crystal & symmetry & system & method & remark & result \\
\hline
elementary step SiH3N(C(CH3)(NCH3))(CH3)* → SiH2N(C(CH3)(NCH3))(CH3)* + H* on CoSi2(110) with mixed Co/Si termination & - & - & r2SCAN+rVV10//rev-vdW-DF2 & the same calculation in rev-vdW-DF2 missed its lab check; it probably has a faster way to split & activation barrier from the adsorbed reactant 0.07 eV; energy of the transition state relative to the gas-phase reactant -1.15 eV \\
amorphous HfO2 with a surface OH concentration of 6.7 per nm² & - & reaction O-H* + ZnEt2 → O-ZnEt* + C2H6 (first ligand exchange), 1.19 nm² cell & r2SCAN+rVV10 & one patch of a glass that a learned potential made & H-C distance at the transition state (a bond that the reaction forms) 1.46 Å; Zn-O distance at the transition state (a bond that the reaction forms) 2.64 Å; O-H distance at the transition state (a bond that the reaction breaks) 1.21 Å; Zn-C distance at the transition state (a bond that the reaction breaks) 2.11 Å; lower bound on the transition state's imaginary frequency 1027 cm-1 \\
β-Si3N4 & - & Si–Al complex (Si_{N}–Al_{Si}), on the N site with 3 Si neighbours at a mean 1.74 Å, net spin 0 μB at charge 0 and 1 μB at charge -1, in a metastable form at charge 0 & DD-r2SCAN & a lower electronic state was found; one charge is never the lowest (negative U); the pair isn't bound at some charges; from an extrapolated curve; such barriers missed their lab check, and real ones can be far lower & classical capture barrier from the configuration-coordinate curves (hole capture at charge -1) 2.20 eV \\
wurtzite ZnO(10-10) hydroxylated to 3.0 terminal and 3.0 bridging OH plus 3.0 adsorbed H2O per nm² & - & C atom (in C2H3O2; bonded to 3 H and C) of reacted acetic acid (split into C2H3O2 (on Zn) and H (on O)), coverage 0.75 per nm² & r2SCAN+rVV10 & other products may be lower & bond length C-H 1.09 Å; bond length C-C 1.51 Å; height above the adsorbate-free surface's top heavy atom 2.1 Å \\
ordered Ga0.25Al0.75P & P-43m & Mg-for-Al substitution (Mg_{Al}), an ordered alloy & r2SCAN & - & unpaired electrons (charge 0) 1; unpaired electrons (charge -1) 0.0 \\
ordered Hf0.5Zr0.5O2 & Pc & Ti–Mg complex (Ti_{Hf}–Mg_{Hf}), polar orthorhombic phase, Hf and Zr in alternate (001) planes, charge 0, atom: Mg with 7 O at 2.00 to 2.56 Å, part of the defect & r2SCAN & - & Bader charge of Mg (ground state) 1.70 e \\
the aqueous cleavage of the In-As bond of In(OH)2(H2O)-AsH2 (a cluster model of InAs) by OH⁻ & - & 1 further explicit water, etchant at 1 mol/L, hydrolysis & PBE0-D3(BJ)/SMD//B3LYP-D4 & this method missed its lab check; includes the metal's uptake of water; the metal may hold too few waters; with so few waters the separated reactants lie too high, so the etchant seems too reactive & Gibbs energy of the reactant complex relative to the separated reactants (25 °C) -51.5 kJ/mol; Gibbs energy of the first transition state relative to the separated reactants (In-As breaks, 25 °C) 62.3 kJ/mol; Gibbs energy of the intermediate relative to the separated reactants (with the bond broken and no new group other than water on the metal, 25 °C) 53.4 kJ/mol; Gibbs energy of the second transition state relative to the separated reactants (H transfer, 25 °C) 61.0 kJ/mol; Gibbs energy of the product complex relative to the separated reactants (25 °C) 5.2 kJ/mol \\
dissociation of Ta(CH3)3Cl2* into Ta(CH3)2Cl2* and CH3* on the Si-terminated TaSi2(10-12) slab precovered by CH3 at 6.5 per nm² & - & 1.53 nm² cell & harmonic transition-state theory on RPBE//rev-vdW-DF2 & the surface itself rearranges; the layer rearranges into a higher form than its reference, and a lower one may exist; may be too fast, as any rise to the separated fragments isn't counted; the reactant is unbound in this method, so this means little & log10 of the forward rate constant in s⁻¹ (200 °C) -31.0; log10 of the forward rate constant in s⁻¹ (300 °C) -24.2; log10 of the forward rate constant in s⁻¹ (400 °C) -19.4 \\
elementary step SiH3CH3(ads) → SiH2CH3(ads) + H(ads) on CsCl-structured RuSi(110) terminated by both Ru and Si, at CH3 precoverage of 8.2 nm⁻² & - & 0.97 nm² cell & RPBE//rev-vdW-DF2 & not checked against measurements; the surface itself rearranges; the layer rearranges into a higher form than its reference, and a lower one may exist & reaction energy (each species adsorbed separately) -0.06 eV \\
a-InGaO (In:Ga = 2:1) & - & Ga atom (bonded to 5 O; 3.12 Å from the defect) at an O vacancy holding one H (charge -1; as H on metal; the missing O was bonded to 1 In and 2 Ga; nearest metals Ga at 1.7 Å, Ga at 1.9 Å, In at 1.9 Å, In at 3.2 Å and In at 3.3 Å) & r2SCAN & such values missed their lab check; a learned potential made the glass; it may ionize in a larger cell; metals trap two of the electrons, and in HSE06 such forms are almost never as stable as charge +1 & quadrupole coupling C_Q of ⁷¹Ga 10.9 MHz; field-gradient asymmetry η 0.77 \\
a 5-atom Nb cluster on graphene & - & lowest heaped or upright form & r2SCAN+rVV10 & - & shortest Nb-Nb distance within the cluster 2.29 Å; shortest distance to a surface C atom 2.36 Å; net Bader charge on the cluster 1.56 e; net Hirshfeld spin moment on the cluster 0.0 μB; adhesion energy against the free cluster frozen in this shape (positive if bound) 3.78 eV \\
one Ar atom on free-standing monolayer h-BN with a 13-atom hole (the three rings about one B) whose 9 rim atoms each carry one H & - & - & HSE06-D3(BJ) on r2SCAN+rVV10 geometries & r2SCAN+rVV10 missed its lab check on the few such cases measured & adsorption energy (in its physisorption well, negative if bound) -0.132 eV \\
bare ZnS(110) (zinc-blende phase) & - & etch step *ZnCl + HCl(g) → *ZnCl-Cl + H (on 1 S) (HCl splitting its H-Cl bond; once the site has reacted with 1 HCl), 1.22 nm² cell & r2SCAN+rVV10 & not checked against measurements; a barrierless path may exist; a higher saddle may lie on the way; the saddle covers only a later part of the step; the saddle covers only part of the step & reverse barrier 0.04 eV \\
near-interface Si dangling bond (back-bonds: 2 Si, 1 O) + H, Hf0.5Zr0.5O2/SiO2/Si(001) & - & 0.5 Å into the Si from interface 4, the lower (001) face of Si against SiO2 & HSE06 & one site in one model; a lower structure may be missing; this method missed its lab check & binding energy (positive if bound) relative to a free H atom (charge 0 before and after) 3.64 eV; binding energy (positive if bound) relative to a free H atom (Fermi level at the VBM of Si) 3.39 eV; binding energy (positive if bound) relative to a free H atom (Fermi level at mid-gap of Si) 3.64 eV; binding energy (positive if bound) relative to a free H atom (Fermi level at the CBM of Si) 3.61 eV \\
gas-phase ligand-exchange reaction Co(CH2CHCH2)(CO)3 + SiCl4 → CoCl(CO)3 + SiCl3CH2CHCH2 & - & - & PBE0-D3(BJ)//ωB97X-D3(BJ) & not checked against measurements & reaction enthalpy at 298 K 2.8 kJ/mol \\
Al(C2H5)2(CH3O)* → Al(C2H5)2* + CH3O* on aluminum-terminated D0₂₃-phase ZrAl3(110) & - & - & rev-vdW-DF2 & a reactant or product has no intact minimum & Al-O distance in the transition state (breaking bond) 2.56 Å; magnitude of the transition state's imaginary frequency (rigid slab) 169 cm-1; net Bader charge on the adsorbate in the transition state -1.19 e; zero-point correction to the forward barrier -0.03 eV \\
alpha-Al2O3 & - & vacancy–Y complex (V_{Al}–Y_{Al}), in its lowest form at each charge & HSE06 & not checked against measurements & transition level above valence band (-1/-3) 1.96 eV; pressure coefficient of the transition level's height above the valence band (-1/-3) 13 meV/GPa; pressure coefficient of the transition level's depth below the conduction band (-1/-3) 39 meV/GPa \\
alpha-cristobalite SiO2 (101) surface carrying 4.9 × 10¹⁴ single silanols/cm² & - & band of the bend of OH bonded to Hf and Si (mixed with the Si-O stretch of OH bonded to Si; one mode per cell) at the reacting site before the step O-Hf(OMe)3* + H2S → O-Hf(OMe)2(SH)* + MeOH (earlier: Hf(OMe)4 monomer binds at O-H and loses OMe as MeOH), 1.6 nm² cell & PBEsol & not checked against measurements & infrared intensity (per cell, field normal to the surface) 140 km/mol \\
Mo2C (molybdenum carbide) & Pbcn & Sn solute, rich limits set by the pure elements or spontaneous vacancies, ignoring other compounds & optB86b-vdW on r2SCAN geometries & the same calculation in r2SCAN missed its lab check; this route is in doubt & equilibrium activation energy of diffusion by Mo vacancies, from its most stable site (Mo-rich) 5.16 eV; equilibrium activation energy of diffusion by Mo vacancies, from its most stable site (C-rich) 4.88 eV \\
Si2N2O & Cmc21 & Al on Si's site next to B on Si's site, in its lowest form at each charge & HSE06 & the supercell may bias an open shell's anisotropy; a charge isn't stable at this strain; not checked against measurements & change in formation energy at +2% biaxial strain in the (001) plane (charge +1, Fermi level at the valence band top) 166 meV \\
bare m-ZrO2(001) in a rearranged geometry after 1:2 exchange of oxygen for chlorine at 5.6 O sites/nm² & - & 1.07 nm² cell & r2SCAN+rVV10 & a rebuilt layer, which a real surface needn't reach; from a provisional projection & mean Cl-Zr ICOHP (added Cl bonded to 2 Zr) -3.14 eV; mean Cl-Zr bond order ICOBI (added Cl bonded to 2 Zr) 0.51 \\
SiO2 on Si(001) (model 3) & - & O atom (bonded to 2 Si at 1.59 to 1.70 Å with an angle of 151°; 3.8 Å from the defect's centre; 0.2 Å into the Si from the interface) at a Si vacancy (charge +1; spin moment 1 μB; 3.4 Å into the Si from the interface) in a stack & PBEsol ΔSCF on HSE06 geometries & atoms' shifts narrowly missed their lab check; one small model of the interface; atoms move off their sites; the defect has rebonded away from its first site & initial-state part of the O 1s shift (relative to the same atom without the defect) 1.19 eV; final-state (screening) part of the O 1s shift (relative to the same atom without the defect) -0.31 eV \\
Cl_O in amorphous In-Zn oxide (In:Zn = 1:5) & - & at an O site originally bonded to Zn at 1.96 Å, Zn at 1.99 Å, Zn at 2.01 Å, Zn at 2.09 Å & DD-PBE0 & a learned potential made the glass; not checked against measurements; one site in one model & Fermi level, counted upwards from the conduction band minimum, at which the ion takes two electrons and parts into a neutral O vacancy and a distant ion (charge +1) 0.58 eV \\
zinc-blende SiC & - & Au-for-Si substitution (Au_{Si}), net spin 3 μB at charge 0 and 2 μB at charge -1 & HSE06 & the spin is unsure; from an extrapolated curve; such barriers missed their lab check, and real ones can be far lower & classical capture barrier from the configuration-coordinate curves (electron capture at charge 0) 0.14 eV \\
N adatom on Al(110) & - & - & r2SCAN+rVV10 & this method missed its lab check on barriers & hopping diffusion barrier in the easiest direction 0.796 eV \\
a-GaZnO (Ga:Zn = 1:2) & - & Zn atom (bonded to 4 O; 3.65 Å from the defect) at an O vacancy holding one H (charge +1; as H on metal; the missing O was bonded to 1 Ga and 2 Zn; nearest metals Ga at 1.8 Å, Zn at 1.9 Å, Zn at 2.4 Å, Zn at 3.3 Å and Zn at 3.4 Å) & r2SCAN & such values missed their lab check; a learned potential made the glass; the sign means little, as η is near 1 & quadrupole coupling C_Q of ⁶⁷Zn 23.6 MHz; field-gradient asymmetry η 0.91 \\
bare (100)-oriented germanium surface with asymmetric dimers in a primitive (2×2) pattern & - & Al atom (in AlCl2; bonded to 2 Cl, and to 2 Ge of the surface) of the adsorbed product of the step AlCl3 → AlCl2* + Cl*, coverage 0.78 per nm² & r2SCAN+rVV10 & the product may have lower forms & shortest bond length Al-Cl 2.10 Å; longest bond length Al-Cl 2.14 Å; shortest bond length Al-Ge (to the surface) 2.57 Å; longest bond length Al-Ge (to the surface) 2.61 Å; height above the adsorbate-free surface's top heavy atom 1.4 Å \\
InGaZnO4 (amorphous, quench rate = 270 K/ps) & - & In atom (neighbours O at 2.06, 2.06 and 2.11 Å; H at 2.32 Å; nearest metal Ga at 2.72 Å; 2.11 Å from the defect) with the most spin in its sphere at an O vacancy holding one H (charge 0; as H on metal; the missing O was bonded to 2 In and 1 Ga; nearest metals In at 2.0 Å, In at 2.1 Å, Ga at 2.2 Å, Ga at 3.4 Å and In at 3.5 Å) & HSE06 on r2SCAN geometries & not checked against measurements; a learned potential made the glass; the structure isn't a minimum in HSE06; this method's Ga and In couplings were 30 to 70% too small in two measured radicals; the isotropic part lacks core polarization; this form is never the stable one in HSE06 & isotropic ¹¹⁵In hyperfine coupling 3045 MHz; principal ¹¹⁵In hyperfine value (smallest in size) 2950 MHz; principal ¹¹⁵In hyperfine value (middle in size) 2956 MHz; principal ¹¹⁵In hyperfine value (largest in size) 3228 MHz \\
MgO(111) with a bridging OH density of 13.1 nm⁻² & - & band of the O-H stretch of hydrogen-bonded OH bonded to three Mg (3 modes per cell) at the reacting site after the step O-H* + HfCl4 → O-HfCl3* + HCl, 0.9 nm² cell & rev-vdW-DF2 & such values missed their lab check in r2SCAN+rVV10; the product may have lower forms & harmonic wavenumber (intensity-weighted mean) 3580 cm-1 \\
ZrB2 & P6/mmm & V migration by the vacancy mechanism, on Zr's site, paired with a vacancy of Zr & RPBE on r2SCAN geometries & not checked against measurements; may not be converged with the cell's size & solute-vacancy binding energy (positive if they attract) 0.38 eV \\
clean Mo(110) & - & ordered monolayer of the carboxylic acid C7H5F9O2 (R-COOH → RCOO* + ½ H2, R = 1H,1H,2H,2H-perfluorohexyl), 2.86 molecules per nm², 1 per cell & BEEF-vdW on rev-vdW-DF2 geometries & this kind of calculation missed its lab check; such changes were mostly too negative; a carboxylate has bent over, and binds through its carbon too & change in work function on coating 0.81 eV \\
amorphous In-Zn oxide (In:Zn = 5:1) & - & In atom (bonded to 5 O; to 6 O without the defect; 2.66 Å from the defect) at an O vacancy (charge +2; the missing O was bonded to 4 In; nearest metals In at 2.3 Å, In at 2.7 Å, In at 2.7 Å, In at 2.9 Å and In at 3.5 Å) & r2SCAN & such values missed their lab check, which had only other elements; a learned potential made the glass; includes a lasting rearrangement of the glass & quadrupole coupling C_Q of ¹¹⁵In 227 MHz; field-gradient asymmetry η 0.77 \\